Q: What does HSE06@PBE give for the (11-20) facet of ZnSiN2 (space group R3m, no. 160) (4.6 Å film)?
A: The theoretical direct gap Eg,dir is 2.623 eV.